Relaxed structures from a DFT study of one impact of a neutral 25 eV Ar atom on bare amorphous InGaZnO4; incident along the normal, on a line that passes 1.57 Å from Ga 1.9 Å below the top and 1.76 Å from O 2.2 Å below the top

They can include metastable forms, forms that only their symmetry keeps from distorting, and reference structures, such as a clean host or a free molecule. Many lattices were held, and may come from another functional. Learned potentials proposed many of the starting structures, and made any amorphous part.

A slab after an impact (1 Ar, 24 Ga, 12 H, 24 In, 102 O and 24 Zn atoms), relaxed in r2SCAN with the first 40 atoms held:
187
Lattice="-10.5111 10.7511 0 -11.1469 -10.7511 0 0 0 25.4" pbc="T T F"
H -11.991 -3.848 2
H -15.499 1.301 2.038
H -4.67 1.301 2.038
H -11.673 6.903 2
H -9.315 -2.311 2.737
O -14.952 1.677 2.732
O -4.123 1.677 2.732
H -8.998 8.44 2.737
O -11.886 -3.925 2.95
O -13.108 -1.143 3.05
O -2.279 -1.143 3.05
O -11.568 6.826 2.95
H -15.204 -5.466 3.134
H -14.886 5.285 3.134
O -19.463 -2.1 3.381
O -8.634 -2.1 3.381
H -18.679 -0.605 3.561
H -7.85 -0.605 3.561
Zn -7.43 -3.63 3.902
Zn -7.112 7.121 3.902
O -15.553 -5.804 3.963
O -8.546 -5.073 4.016
Zn -15.572 3.032 4.03
Zn -4.743 3.032 4.03
O -15.235 4.947 3.963
O -8.228 5.678 4.016
Zn -10.381 -4.617 4.088
Ga -12.483 -2.461 4.071
In -13.96 0.346 4.124
In -3.131 0.346 4.124
Zn -10.063 6.134 4.088
Ga -12.165 8.29 4.071
O -18.088 -0.099 4.162
O -7.259 -0.099 4.162
O -16.59 -3.034 4.442
O -5.761 -3.034 4.442
H -12.424 -5.707 5.396
O -11.475 -5.479 5.447
H -12.106 5.044 5.396
O -11.157 5.272 5.447
O -17.188 2.661 5.045
O -10.561 7.919 5.05
O -10.89 -2.839 5.052
O -6.351 2.711 5.05
Ga -6.339 -1.457 5.22
Ga -17.152 -1.436 5.175
O -9.433 -7.558 5.259
Zn -9.462 -1.608 5.266
In -8.216 1.411 5.337
O -14.419 2.038 5.287
O -3.539 2.067 5.253
O -9.108 3.207 5.251
Zn -9.133 9.142 5.278
O -4.825 -0.458 5.449
O -15.641 -0.443 5.414
In -19.046 1.386 5.378
In -7.74 -6.329 5.518
O -13.569 -3.122 5.479
O -13.233 7.619 5.475
In -7.444 4.477 5.582
In -15.263 -4.444 5.669
In -14.939 6.319 5.715
O -12.776 -0.361 5.822
O -1.898 -0.36 5.806
O -20.693 0.175 5.837
O -9.863 0.17 5.827
O -7.752 -2.167 6.299
O -18.527 -2.096 6.285
O -6.153 -5.353 6.618
In -16.038 1.423 6.627
In -5.187 1.471 6.567
O -5.846 5.461 6.621
Zn -13.888 -7.741 6.734
O -13.848 -5.759 6.663
Ga -11.462 0.616 6.67
Ga -0.627 0.622 6.71
O -11.735 2.437 6.674
Zn -13.57 2.984 6.739
O -13.546 4.951 6.669
O -12.049 -8.3 6.835
In -11.795 -3.638 6.847
In -14.335 -1.4 6.847
In -10.557 -6.847 6.878
In -3.442 -1.434 6.85
In -10.257 3.882 6.891
In -11.411 7.12 6.859
O -8.879 -5.463 7.147
O -7.179 1.142 7.12
O -18.026 1.143 7.171
O -8.631 5.211 7.189
Zn -7.217 -3.888 7.321
Zn -17.623 -3.615 7.458
O -4.77 -3.067 7.49
O -15.698 -3.019 7.462
O -10.604 -2.247 7.882
O -3.952 0.281 7.92
O -4.375 2.884 7.926
O -10.163 8.49 7.889
O -15.157 2.772 8.006
Zn -19.492 -1.75 8.058
Zn -8.786 -1.767 8.12
O -15.199 0.039 8.07
O -11.507 -5.231 8.208
O -11.187 5.537 8.222
O -13.177 -2.45 8.261
O -12.747 8.309 8.256
Zn -15.954 4.507 8.356
Zn -5.176 4.579 8.361
Ga -13.263 -5.766 8.481
O -11.775 0.377 8.538
Ga -12.911 4.947 8.471
O -9.56 -7.953 8.613
O -0.707 0.352 8.592
O -9.323 2.801 8.639
Ar -6.235 -1.032 8.756
Ga -7.974 1.465 8.778
Ga -18.73 1.398 8.873
O -8.098 -3.521 9.035
O -7.65 7.261 8.988
Ga -11.767 -1.428 9.057
O -8.873 -0.126 9.076
Ga -11.344 9.286 9.065
In -8.893 -5.603 9.248
O -14.811 -5.125 9.246
Ga -4.02 -3.395 9.233
Ga -14.855 -3.271 9.211
O -19.192 -0.346 9.271
In -8.554 5.262 9.259
O -14.466 5.515 9.267
O -12.543 3.422 9.436
O -12.925 -7.288 9.462
In -4.385 1.271 9.624
In -11.276 -8.626 9.734
O -6.904 -6.176 9.663
In -15.275 1.18 9.734
O -6.604 4.56 9.68
In -10.952 1.995 9.759
O -6.483 1.689 9.886
O -17.31 1.709 10.029
O -16.208 -2.451 10.37
Zn -18.078 -2.511 10.502
O -5.368 -2.845 10.602
O -13.284 7.723 10.642
O -13.638 -2.973 10.668
Zn -7.24 -2.877 10.661
O -10.013 -6.106 10.92
O -11.31 -1.151 10.868
Ga -6.15 3.262 10.916
O -10.955 9.565 10.89
Zn -20.063 -0.338 11.014
Zn -9.132 -0.328 10.986
O -15.09 2.884 11.029
O -4.288 2.881 10.983
Ga -16.925 3.323 10.952
O -9.566 4.803 11.031
O -9.75 -9.229 11.098
O -3.72 -0.217 11.095
Ga -13.342 3.397 11.146
Ga -13.693 -7.368 11.189
O -9.466 1.5 11.224
O -14.539 -0.148 11.284
Zn -1.853 0.076 11.383
O -12.598 -8.847 11.483
Zn -12.67 0.096 11.487
O -12.266 1.917 11.495
Ga -14.95 -1.902 11.639
Ga -4.085 -1.948 11.619
O -19.46 -2.019 11.707
O -8.623 -2.042 11.666
Zn -10.365 -2.671 11.796
Zn -10 8.028 11.899
O -13.15 -5.841 12.086
O -12.782 4.916 12.069
Ga -13.392 -3.955 12.238
Ga -11.234 -5.727 12.326
Ga -13.03 6.794 12.26
In -9.18 -7.676 12.351
In -8.857 3.094 12.39
Ga -10.879 5.052 12.384
O -11.517 -3.894 12.533
O -6.891 3.246 12.53
O -17.756 3.453 12.522
O -11.181 6.871 12.684
O -14.555 -2.873 13.138
O -3.61 -2.808 13.156
O -10.608 -6.893 13.523
O -10.289 3.855 13.563
